Q: What does rev-vdW-DF2 give for In<sub>Sn</sub> (site 1 of 2) in LaRh<sub>4</sub>Sn<sub>6</sub> (#121) (1 in 18)?
A: The density of states within about 0.4 eV of the Fermi level is 0.412 states/eV per atom.

Q: What does B1WC give for Zn substituting for Hg (site 1 of 3) in Cd5Hg3Se4Te4 (Pm) (1 in 6)?
A: The computed widest gap near the Fermi level is 0.655 eV and the computed gap between filled and empty levels is 0.655 eV.

Q: What does HSE06 hybrid DFT give for CoGe<sub>2</sub>Zr<sub>3</sub>(100) (#62) (5.3 Å film)?
A: The work function is 4.05 eV.

Task: estimate the rev-vdW-DF2 result for Pb<sub>6</sub>SSe<sub>2</sub>Te<sub>3</sub> (#25).
Answer: volume 31.4 Å³/atom

Task: estimate the SevenNet-0 (machine-learned potential) result for AsCaCu(11-20) (#187) (10.2 Å film).
Answer: surface energy 0.82 J/m2

Task: estimate the r2SCAN meta-GGA result for Ca<sub>2</sub>N<sub>3</sub>Nb(100) (#15) (9.2 Å film).
Answer: electron affinity 2.58 eV

Task: estimate the DFT (PBEsol) result for O<sub>6</sub>Ru<sub>2</sub>Zn (#136).
Answer: bulk modulus 221 GPa

Q: What does DFT (PBEsol) give for the (100) surface of SrNiAgGe (P4/nmm) (4.0 Å film)?
A: The work function is 3.98 eV.

Q: What does HISS give for a neutral B interstitial in Ba2Pd3AgSb4 (P-4m2) (30-atom cell)?
A: The density of states within about 0.4 eV of the Fermi level is 0.294 states/eV per atom.

Task: estimate the HSE06 hybrid DFT result for ordered CdS<sub>0.75</sub>Se<sub>0.25</sub> (#8).
Answer: volume 26.4 Å³/atom

Task: estimate the rVV10 result for a 2D slab of MoSSe (#58) (3 layers) (remark: doubtful).
Answer: mean electron mass 0.70 m_e

Task: estimate the r2SCAN meta-GGA result for Bi<sub>2</sub>Pd<sub>4</sub>Sr(001) (#136) (10.9 Å film).
Answer: density of states within about 0.2 eV of the Fermi level 0.618 states/eV per atom